r²SCAN gives the (110) surface of CrAl [Imma] (3.7 Å thick film) a work function of 4.22 eV.
PBEsol gives the (110) surface of Fe5Pt4Pd [P4/mmm] (5.7 Å thick film) a work function of 5.04 eV.